rhombohedral LiYTe2 [R-3m, No. 166] | GW (G₀W₀@PBE) | calculated band gap: 1.64 eV
monoclinic SiO2 [Cc, No. 9] | GW (G₀W₀@PBE) | calculated band gap: 8.82 eV [experiment: SiO2 (amorphous): band gap 8.9 eV (approximate)]
B11 ZrAg [P4/nmm, No. 129] | SCAN | calculated band gap: 0.00 eV
rock-salt SrSe [Fm-3m] | GW (G₀W₀@PBE) | calculated band gap: 3.47 eV [experiment: band gap 3.81 eV (NaCl type, single crystal, 2 K, indirect, X conduction band to Γ valence band)]